Calculated properties

r2SCAN+U gives La2FeSbO7 in Imma, no. 74 a rms displacement at 298 K (Sb, a) of 0.052 Å, a rms displacement at 298 K (Sb, b) of 0.053 Å, a rms displacement at 298 K (Sb, c) of 0.053 Å, a rms displacement at 298 K (O, a) of 0.076 Å, a rms displacement at 298 K (O, b) of 0.079 Å and a rms displacement at 298 K (O, c) of 0.078 Å.

DFT (r2SCAN) gives ordered Mg0.25Cd0.25Zn0.5S in I-42m, no. 121 a rms displacement at 298 K (Mg, c) of 0.104 Å, a rms displacement at 298 K (Mg, perpendicular to c) of 0.109 Å, a rms displacement at 298 K (Cd, c) of 0.114 Å, a rms displacement at 298 K (Cd, perpendicular to c) of 0.117 Å, a rms displacement at 298 K (Zn, c) of 0.109 Å and a rms displacement at 298 K (Zn, perpendicular to c) of 0.109 Å.

r2SCAN+U predicts that gaspéite (nickel carbonate) has a rms displacement at 298 K (Ni, c) of 0.071 Å, a rms displacement at 298 K (Ni, perpendicular to c) of 0.062 Å, a rms displacement at 298 K (C, c) of 0.070 Å, a rms displacement at 298 K (C, perpendicular to c) of 0.062 Å, a rms displacement at 298 K (O, c) of 0.087 Å and a rms displacement at 298 K (O, perpendicular to c) of 0.068 Å.

DFT (r2SCAN) gives wurtzite lithium chloride a rms displacement at 298 K (Li, c) of 0.177 Å, a rms displacement at 298 K (Li, perpendicular to c) of 0.168 Å, a rms displacement at 298 K (Cl, c) of 0.157 Å and a rms displacement at 298 K (Cl, perpendicular to c) of 0.153 Å.

DFT (r2SCAN) predicts that LaMgB3O7 in Cmme, no. 67 has a rms displacement at 298 K (La, a) of 0.062 Å, a rms displacement at 298 K (La, b) of 0.064 Å, a rms displacement at 298 K (La, c) of 0.071 Å, a rms displacement at 298 K (Mg, a) of 0.074 Å, a rms displacement at 298 K (Mg, b) of 0.057 Å and a rms displacement at 298 K (Mg, c) of 0.058 Å.

r2SCAN+U predicts that BaCuFeF7 in Cc, no. 9 has a rms displacement at 298 K (Fe, a) of 0.083 Å, a rms displacement at 298 K (Fe, b) of 0.087 Å, a rms displacement at 298 K (Fe, c) of 0.086 Å, a rms displacement at 298 K (F, a) of 0.117 Å, a rms displacement at 298 K (F, b) of 0.117 Å and a rms displacement at 298 K (F, c) of 0.123 Å.

DFT (r2SCAN) gives SmCuS2 in P21/c a rms displacement at 298 K (S, a) of 0.086 Å, a rms displacement at 298 K (S, b) of 0.081 Å and a rms displacement at 298 K (S, c) of 0.085 Å.

DFT (r2SCAN) gives BiGaSeO6 in P-31c, no. 163 a rms displacement at 298 K (O, c) of 0.087 Å and a rms displacement at 298 K (O, perpendicular to c) of 0.079 Å.

r2SCAN+U gives Sr2FePtO6 in P21/c, no. 14 a rms displacement at 298 K (Sr, a) of 0.084 Å, a rms displacement at 298 K (Sr, b) of 0.087 Å, a rms displacement at 298 K (Sr, c) of 0.083 Å, a rms displacement at 298 K (Fe, a) of 0.066 Å, a rms displacement at 298 K (Fe, b) of 0.066 Å and a rms displacement at 298 K (Fe, c) of 0.065 Å.

DFT (r2SCAN) gives MgTiRh4Zn2 in P4/mmm a rms displacement at 298 K (Zn, c) of 0.073 Å and a rms displacement at 298 K (Zn, perpendicular to c) of 0.072 Å.

DFT (r2SCAN) gives K2SnO3 in Pnma a rms displacement at 298 K (O, a) of 0.114 Å, a rms displacement at 298 K (O, b) of 0.121 Å and a rms displacement at 298 K (O, c) of 0.141 Å.

DFT (r2SCAN) predicts that niobium titanium phosphate (TiNb(PO4)3) in R3c, no. 161 has a rms displacement at 298 K (Ti, c) of 0.073 Å, a rms displacement at 298 K (Ti, perpendicular to c) of 0.069 Å, a rms displacement at 298 K (Nb, c) of 0.068 Å, a rms displacement at 298 K (Nb, perpendicular to c) of 0.064 Å, a rms displacement at 298 K (P, c) of 0.080 Å and a rms displacement at 298 K (P, perpendicular to c) of 0.071 Å.

DFT (r2SCAN) gives RbCr3S3 in P63/m, no. 176 a rms displacement at 298 K (Rb, c) of 0.180 Å, a rms displacement at 298 K (Rb, perpendicular to c) of 0.143 Å, a rms displacement at 298 K (Cr, c) of 0.087 Å, a rms displacement at 298 K (Cr, perpendicular to c) of 0.108 Å, a rms displacement at 298 K (S, c) of 0.094 Å and a rms displacement at 298 K (S, perpendicular to c) of 0.112 Å.

DFT (r2SCAN) gives B11 ZrAg in P4/nmm a rms displacement at 298 K (Zr, c) of 0.074 Å, a rms displacement at 298 K (Zr, perpendicular to c) of 0.075 Å, a rms displacement at 298 K (Ag, c) of 0.086 Å and a rms displacement at 298 K (Ag, perpendicular to c) of 0.093 Å.

r2SCAN+rVV10 gives Ba3Ge2N2 in P21/m, no. 11 a rms displacement at 298 K (N, a) of 0.117 Å, a rms displacement at 298 K (N, b) of 0.119 Å and a rms displacement at 298 K (N, c) of 0.095 Å.

r2SCAN+U gives YNi2SbO6 in R3, no. 146 a rms displacement at 298 K (O, c) of 0.077 Å and a rms displacement at 298 K (O, perpendicular to c) of 0.073 Å.